Simulation summary

With rev-vdW-DF2//r2SCAN+rVV10, we obtain for the reaction [C7H18NO2Si]* + Ru(tmm)(CO)3 → [C7H18NO2Si]Ru(tmm)(CO)2* + CO (Ru(tmm)(CO)3 = tricarbonyl(trimethylenemethane)ruthenium) at a full inhibitor layer of (3-aminopropyl)triethoxysilane (bound by APTES + H* → SiC7H18NO2* + C2H6O; 1.4 per nm²) on non-crystalline SiO2 with 4.1 surface OH groups per square nanometer (1.45 nm² cell) (remark: not checked against measurements; an unconfirmed saddle; one patch of a glass that a learned potential made; other bonds change too; the slab has a lower form) a transition-state level, with the zero of energy at the separated reactants of 1.02 eV and an E_a from the adsorbed state of 1.56 eV.